Computed values

Q: What does DFT-r2SCAN give for tetragonal Ca5Au2Sb (I4/mcm, #140)?
A: The average vacancy-set energy is 0.68 eV.

Task: estimate the DFT-r2SCAN result for triclinic SrLa3CoTi3O12 (P1, #1).
Answer: maximum local magnetic moment 2.46 μB, saturation magnetisation μ_0M_s 0.03 T, magnitude of the spin polarisation P at the Fermi energy 53 % and energy advantage of parallel spin alignment over the best alternative arrangement -5 meV per magnetic atom

Q: What does DFT-r2SCAN give for the (111) surface of TiPt2Zn (I4/mmm)?
A: The vacuum work function is 4.40 eV.

Q: What does r2SCAN+U give for cubic Rb2AgFeF6 (Fm-3m, #225)?
A: The ⟨γ⟩_Wulff is 0.41 J/m2, the flatness of the Wulff construction is 1, the elongation ratio of the Wulff shape is 1, the equilibrium crystal shape (ECS) sphericity Ψ is 0.95 and the energy of formation for a particle 5 nanometres in size is -2.528 eV atom⁻¹.

Q: What does DFT-r2SCAN give for rhombohedral NaNbN2 (R3, #146)?
A: The elastic shear modulus is 26 GPa and the elastic modulus is 66 GPa.

Task: estimate the r2SCAN+U+rVV10 result for Ni2CrCl6 (C2/m).
Answer: E_exf per unit area 13.7 meV/Å²

Q: What does a learned potential, on slabs that it relaxed and DFT didn't give for rhombohedral CaGe2As2 (R-3m, #166)?
A: The weighted surface energy ⟨γ⟩ from the Wulff construction (slabs optimised with an ML potential, not with DFT) is 0.52 J/m2, the area fraction of the dominant facet family in the Wulff shape (MLIP-relaxed slabs, no DFT relaxation) is 43 %, the equilibrium morphology flatness from MLFF-optimised slabs without DFT re-optimisation is 1.23, the Wulff shape elongation (MLIP-relaxed slabs, no DFT relaxation) is 1 and the equilibrium morphology sphericity (slabs optimised by ML potential, not by DFT) is 0.88.

Task: estimate the DFT-r2SCAN result for the (10-14) surface of TiAl3 (R-3m).
Answer: vacuum work function 4.11 eV